When a (110) slab of tetragonal Co1 Fe1 Ni4 Pt4 (P4mm) (3.8 Å slab) is calculated with PET-OMat-S (machine-learned potential), the E_surf is 2.10 J m-2.

When a (100) slab of monoclinic Cd1 Hg1 S3 Zn1 (P21) (6.0 Å slab) is calculated with DFT (PBEsol), the computed smallest valence-to-conduction band gap at the same k-point is 1.827 eV.

When tetragonal Ag4 Ta1 (I4/m) is calculated with DFT (PBEsol), the computed VBM–CBM gap is 0.00 eV.

When a (001) slab of orthorhombic Al8 Ir2 W1 (Immm) (16.5 Å slab) is calculated with r2SCAN+SOC, the E_vac − E_F is 4.79 eV.

We ran HSE06 hybrid DFT on monoclinic As2 In5 N2 Sb1 (Cm) (remark: doubtful: it includes the strain energy of another functional's geometry) and found that its ΔH_f is 0.05 eV per atom.

When orthorhombic Pt3 Rh1 V2 (Pmm2) is calculated with r2SCAN+SOC, the density of states within about 0.2 eV of the Fermi energy is 0.770 states/eV per atom.

We ran DFT (PBEsol) on a neutral Si vacancy (site 6 of 6) in Sn3GeSi6 (Cm) (30-atom cell, from the pure elements) and found that its defect formation enthalpy ΔH_f is 1.50 eV.

We ran HSE06 hybrid DFT on the (11-20) surface of Sc2AsSe (R-3m) (5.7 Å film) and found that its density of states within about 0.2 eV of the Fermi energy is 0.341 states/eV per atom.

We ran r2SCAN meta-GGA on ThCr2Si2-type BaRu2As2 (I4/mmm) and found that its density of states within about 0.4 eV of the Fermi energy is 0.372 states/eV per atom.

We ran DFT (PBEsol) on TaRu3Co2Al4 (Amm2) and found that its unit cell dimension a is 3.033 Å, its cell parameter along the b axis is 4.179 Å, its c lattice constant is 20.60 Å, its density is 9.032 g/cc, its mean nearest-neighbour (NN) spacing is 2.515 Å and its minimum nearest-neighbour distance is 2.418 Å.

We ran r2SCAN0 on ZrBr2I2 (C2/c) and found that its computed VBM–CBM gap is 4.14 eV.

When Ni replacing Pt in orthorhombic Cu1 P1 Pt1 S2 (Cmc21) (1 of 6 replaced) is calculated with HSE06 hybrid DFT, the computed widest gap in the density of states around E_F is 0.379 eV and the computed energy of the lowest unoccupied state relative to the highest occupied state is 0.379 eV.